Q: What does ωB97X-D3(BJ) give for the gas-phase ligand-exchange reaction W(CH3)6 + SiH2Cl2 → W(CH3)5Cl + SiH2ClCH3?
A: The W-Cl distance (new bond, first product) is 2.32 angstrom, the MBO of the newly formed W–Cl bond in product 1 is 1.06, the Hirshfeld charge of W in the first product is 0.63 e, the r(Si–C) for the bond formed in the second product is 1.86 angstrom, the Si-C Mayer BO (bond formed, product 2) is 1.13 and the Hirshfeld partial charge q(Si) in the second product is 0.35 e.

Q: What does ωB97X-D3(BJ) give for the transition state of the gas-phase protolysis WO2Cl2 + PH3 → WO2(PH2)Cl + HCl (singlet path)?
A: The breaking tungsten–chlorine bond distance is 2.66 angstrom, the bond order (Mayer) of the W–Cl bond undergoing cleavage is 0.44, the breaking hydrogen–phosphorus bond distance is 1.78 angstrom, the bond order (Mayer) of the H–P bond undergoing cleavage is 0.38, the distance between the W and P atoms of the bond being made is 2.53 angstrom and the W–P Mayer bond order (forming bond) is 0.82.